Sc3Y2N5 [#139] by DFT-PBE → formation energy per atom -1.76 eV atom⁻¹
Cd4SO3 [#221] by RPBE → formation energy per atom -0.65 eV atom⁻¹
In6Ga6S6Te5Se [P31m] by PET-OMat-S+D3(BJ) (machine-learned potential) → formation energy per atom -0.40 eV atom⁻¹
ScHfZr3AlN2 [#156] by SevenNet-l3i5 (machine-learned potential) → formation energy per atom -1.04 eV atom⁻¹
Rb2BiAsO6 [#225] by DFT-PBEsol → formation energy per atom -1.18 eV atom⁻¹
BaNb2O6 [P-31m] by MACE-MPA-0 (machine-learned potential) → formation energy per atom -2.93 eV atom⁻¹
TaRuO4 [#47] by SevenNet-0 (machine-learned potential) → formation energy per atom -1.92 eV atom⁻¹
NbWS4 [#6], 2D form, 1 layer by MACE-MPA-0 (machine-learned potential) (remark: doubtful: it includes the strain energy of another functional's geometry) → formation energy per atom -0.93 eV atom⁻¹
monoclinic Ga2S3 [#9] by DFT-PBE → formation energy per atom -0.67 eV atom⁻¹ [measured: formation enthalpy -516.3 kJ/mol (298 K)]
W3MoSe5STe2 [#6] by PET-OMat-S+D3(BJ) (machine-learned potential) → formation energy per atom -0.50 eV atom⁻¹
Sc4Al3GaO12 [#146] by DFT-PBE (remark: doubtful: it includes the strain energy of another functional's geometry) → formation energy per atom -3.03 eV atom⁻¹
PtPd2NiSi4 [Pm] by DFT-PBE (remark: doubtful: it includes the strain energy of another functional's geometry) → formation energy per atom -0.53 eV atom⁻¹
GeSiO4 [#109] by DFT (LDA) (remark: doubtful: it includes the strain energy of another functional's geometry) → formation energy per atom -2.53 eV atom⁻¹
HfGeSn4N8 [#6] by DFT-PBEsol → formation energy per atom -0.13 eV atom⁻¹
Zn3F2Br4 [#139] by DFT (r2SCAN) (remark: doubtful: it includes the strain energy of another functional's geometry) → formation energy per atom -1.44 eV atom⁻¹
MgGeTe3 [#6] by DFT-PBE (remark: doubtful: it includes the strain energy of another functional's geometry) → formation energy per atom -0.26 eV atom⁻¹